Selenium on the antimony site in cubic K₂CsSb (substitution level 1/8) was studied in DFT-PBEsol (remark: doubtful), where its ΔE_sub equals -0.48 eV.

The (001) face of orthorhombic Pt₅NiCu₆ intermetallic [Immm, #71] (5.7 Å thin film) was studied in DFT-r2SCAN, where its calculated bandgap energy equals 0.00 eV.

Within DFT-PBEsol, a neutral Cu vacancy (site 2 of 3) in Cu2GeTe3 [Fdd2] (24-atom cell, from the pure elements) is found to have an E_f of 0.32 eV.

Within MGGAC, manganese on the platinum site in pyrite PtN₂ (Mn doping level: 25%) is found to have a calculated energy gap between occupied and unoccupied states of 0.174 eV.

The (110) surface of Pd4Te [P-421c] (15.2 Å film) was studied in vdW-DF3-opt1 (remark: doubtful: it includes the strain energy of another functional's geometry), where its surface energy σ equals 0.78 J/m^2.

Within DFT-PBEsol, the neutral titanium vacancy (site 3 of 3) in trigonal WTiCN [P3, #143] (simulation box of 36 atoms) is found to have a density of states N(E) averaged over approximately EF ± 0.4 eV of 0.400 states/eV per atom.

Within DFT-PBEsol, tetragonal IrCs₂Cl₄Br₂ [I4/mmm, #139] is found to have a mean atomic volume of 30.1 Å³/atom.

Within DFT-r2SCAN, the neutral nitrogen vacancy (site 7 of 8) in trigonal scandium indium gallium nitride Sc₄InGa₃N₈ [P3m1, #156] (48-atom supercell, elemental reference states) is found to have an E_f of 3.40 eV.